DFT results

Q: What does GGA-PBEsol give for the S adatom on the (0001) surface of Ru [P6$_3$/mmc] (S at a mid-terrace hcp site, coordinated to 3 terrace Ru atoms, one S every 8.1 Å along the step direction, B-type step (close-packed, triangular microfacet), unreconstructed stepped (01-19) surface with alternating A/B steps and terraces averaging 10.5 Å wide)?
A: The Δz above the unrelaxed top layer of the terrace is 1.60 Å and the closest S-Ru contact is 2.28 Å.

Task: estimate the GGA-PBEsol result for the Si impurity on the (111) surface of Co [Fm-3m] (hcp-site silicon adatoms on the 11.3 Å wide terraces of non-reconstructed vicinal (332), spaced 7.3 Å apart parallel to the close-packed B step with triangular microfacets).
Answer: Δz above the unrelaxed top layer of the terrace 1.63 Å and closest Si-Co contact 2.22 Å

Task: estimate the GGA-PBEsol result for the Mo impurity on the (111) surface of Rh [Fm-3m] (hcp-site molybdenum adatoms on the 12.3 Å wide terraces of non-reconstructed vicinal (332), spaced 8.0 Å apart parallel to the close-packed B step with triangular microfacets).
Answer: Δz above the unrelaxed top layer of the terrace 1.59 Å and closest Mo-Rh contact 2.29 Å